According to PBEsol, MgZnSe2 (Pmc21) (1 + 1 superlattice) has a V/N of 24.3 A^3/atom.
At the SevenNet-0 (machine-learned potential) level, tetragonal CoNiAg₂Cu₄ (#123) (1/1 superlattice) (remark: not the ground state) shows a K0 of 125 GPa.
At the PBE level, Ba3PBi (P63/mmc) shows a D_calc of 5.071 g cm⁻³, an average distance from each atom to its closest neighbor of 3.249 Å, an a-axis lattice constant of 8.171 Å, a c of 7.385 Å and a mean nearest-neighbour (NN) distance of phosphorus for a coordination number of 6 of 3.039 Å.
At the SevenNet-0 (machine-learned potential) level, tetragonal Li₂MgAg (#123) (1/1 superlattice) shows a V/N of 18.1 A^3/atom.
At the LDA level, tetragonal In₂NSb (#115) shows a calculated energy band gap of 0.00 eV.
At the r2SCAN level, La2CF (R-3m) shows a calculated energy band gap of 0.00 eV.
According to CHGNet 0.3.0 (machine-learned potential), InGaAl2P4 (Pm) (1 + 1 superlattice) has a V/N of 21.8 A^3/atom.
At the PBEsol level, orthorhombic Cd₂ZnSe₂Te (#44) shows a hole effective mass mh* harmonically averaged over directions of 0.111 m₀.